Calculated properties

When a surface W atom (bonded to H, O and 10 W; 1.2 Å below the adsorbate-free surface's top heavy atom) beside the adsorbed product of the step H2S → SH* + H* (H2S dissociates at a bond to H) on W(110), with half a layer of O in threefold hollows (2×1) (coverage 0.88 per nm²) is calculated with PBEsol ΔSCF on r2SCAN+rVV10 geometries (remark: its lab check passed, but had no case like this; the product may have lower forms), the core-level W 4f7/2 binding energy (from the Fermi level, calibrated to one measured line) is 31.54 eV and the core-level W 4f7/2 binding-energy shift (relative to the substrate's own line) is 0.15 eV.